Computed values

Q: What does DFT-PBEsol give for Br3 Cd1 Cl3 Rb1 Sb1 (P1, No. 1) (+0.8% strain applied along the [100] axis)?
A: The wavenumber of the lowest-lying optical phonon at the Brillouin zone centre (negative if imaginary) is 24.28 cm^-1, the mean electronic dielectric constant ε$_∞$ is 3.477 and the isotropically averaged refractive index n(λ → ∞) is 1.865.

Task: estimate the DFT-PBEsol result for ordered Hf$_{0.25}$Zr$_{0.75}$Ga (Cm, No. 8).
Answer: wavenumber of the lowest-lying optical phonon at the Brillouin zone centre (negative if imaginary) 70.43 cm^-1

Q: What does DFT-PBEsol give for Zn2SnSiO6 (R3) (+1.2% biaxial strain in the (11-20) plane)?
A: The wavenumber of the lowest-lying optical phonon at the Brillouin zone centre (negative if imaginary) is 103.7 cm^-1, the mean electronic dielectric constant ε$_∞$ is 4.568 and the isotropically averaged refractive index n(λ → ∞) is 2.137.

Q: What does PET-MAD-S 1.6 (machine-learned potential) give for ordered Zn$_{0.25}$Cd$_{0.75}$Te (Pmm2, No. 25)?
A: The wavenumber of the lowest-lying optical phonon at the Brillouin zone centre (negative if imaginary) is 31.32 cm^-1, the direction-averaged lattice contribution to the thermal conductivity at 300 K is 4.682 W m-1 K-1 and the mean phonon thermal conductivity κ$_{ph}$ at 300 K, excluding phonon-isotope scattering is 4.756 W m-1 K-1.

Q: What does N12 give for As1 Nb1 P1 (C2/m, No. 12)?
A: The wavenumber of the lowest-lying optical phonon at the Brillouin zone centre (negative if imaginary) is 147.2 cm^-1.

Q: What does DFT-PBEsol give for Ti2WRh (P4/mmm)?
A: The wavenumber of the lowest-lying optical phonon at the Brillouin zone centre (negative if imaginary) is 132.4 cm^-1, the phonon-limited in-plane resistivity ρ$_{ab}$ at 300 K is 13.25 μΩ-cm, the ρ$_c$ (phonon-limited, 300 K) is 17.57 μΩ-cm, the electron-phonon coupling strength λ is 0.319 and the average distance an electron travels between collisions at 300 K is 8.146 nm.

Task: estimate the PET-OMAD-S (machine-learned potential) result for Nb1 W2 (Cmcm, No. 63) (biaxially strained by -2.4% in the (100) plane).
Answer: wavenumber of the lowest-lying optical phonon at the Brillouin zone centre (negative if imaginary) 124.3 cm^-1

Q: What does PET-OMat-S (machine-learned potential) give for Ca1 K1 Sb1 (P4/nmm, No. 129)?
A: The wavenumber of the lowest-lying optical phonon at the Brillouin zone centre (negative if imaginary) is 51.38 cm^-1.

Task: estimate the rev-vdW-DF2 result for L12 Pt$_3$In.
Answer: wavenumber of the lowest-lying optical phonon at the Brillouin zone centre (negative if imaginary) 98.27 cm^-1

Q: What does DFT-PBEsol give for BeCu2BrCl3 (Cm) (-1.6% biaxial strain in the (010) plane)?
A: The wavenumber of the lowest-lying optical phonon at the Brillouin zone centre (negative if imaginary) is 55.45 cm^-1.

Q: What does HSE06+D3(BJ) give for B1 F4 H3 O1 (P$\bar{1}$, No. 2) (4.5 GPa)?
A: The wavenumber of the lowest-lying optical phonon at the Brillouin zone centre (negative if imaginary) is 97.00 cm^-1.

Task: estimate the r2SCAN+D3(BJ)-ATM result for Be1 Mg2 O3 (Imm2, No. 44).
Answer: wavenumber of the lowest-lying optical phonon at the Brillouin zone centre (negative if imaginary) 214.2 cm^-1, mean electronic dielectric constant ε$_∞$ 2.904 and isotropically averaged refractive index n(λ → ∞) 1.704

Q: What does DFT-r2SCAN give for Al1 Ni1 Sc2 (P4/mmm, No. 123)?
A: The wavenumber of the lowest-lying optical phonon at the Brillouin zone centre (negative if imaginary) is 113.2 cm^-1.

Q: What does DFT-HSE06 give for Ag1 Al1 Sc1 Y1 (F$\bar{4}$3m, No. 216)?
A: The wavenumber of the lowest-lying optical phonon at the Brillouin zone centre (negative if imaginary) is 86.11 cm^-1.

Q: What does SOGGA give for Al5 O3 Sb3 (Pmm2, No. 25)?
A: The wavenumber of the lowest-lying optical phonon at the Brillouin zone centre (negative if imaginary) is 38.43 cm^-1.

Q: What does SevenNet-0 (machine-learned potential) give for Pd2 V1 W1 (Cmmm, No. 65)?
A: The wavenumber of the lowest-lying optical phonon at the Brillouin zone centre (negative if imaginary) is -119.0 cm^-1.